Calculated properties

Q: What does r2SCAN with HSE06 band edges give for Mg at the In position in Sc3InS6 in R3, No. 146 (growth conditions giving the lowest defect formation energy)?
A: The defect formation energy at the valence band maximum (q = +1) is 0.70 eV and the defect formation energy at the valence band maximum (q = -1) is 1.44 eV.

Task: estimate the r2SCAN with HSE06 band edges result for F at the Se position in Be2SeS in I-42d, No. 122 (growth conditions giving the lowest defect formation energy).
Answer: defect formation energy at the valence band maximum (q = +1) -0.11 eV and defect formation energy at the valence band maximum (q = -1) 6.21 eV